r2SCAN ΔSCF on r2SCAN+rVV10 geometries run on clean monoclinic HfO2(001) surface, Cl atom (bonded to B, and to 2 Hf of the surface; one of 2 alike) of intact adsorbed BCl3, at a coverage of 0.95/nm² (remark: not checked against measurements; the surface is metastable, as it has a lower form; at best metastable, as a reacted form is lower; a bond of the surface opens) finished: Cl 2p3/2 binding energy shift relative to Cl bonded to B in gas-phase BCl3 = -1.67 eV, initial-state contribution to the Cl 2p3/2 core-level shift relative to Cl bonded to B in gas-phase BCl3 = 0.10 eV, Cl 2p3/2 BE shift due to final-state effects, referenced to Cl bound to B in BCl3 vapor = -1.77 eV
PBEsol ΔSCF on r2SCAN+rVV10 geometries run on OH-terminated m-ZrO2(-111) (4.5 bridging OH nm⁻²), Cl atom (bonded to B; accepting an H bond from O) of intact adsorbed BCl3, at a coverage of 0.75/nm² (remark: not checked against measurements; a bond of the surface opens) finished: Cl 2p3/2 binding energy shift relative to Cl bonded to B in gas-phase BCl3 = -2.52 eV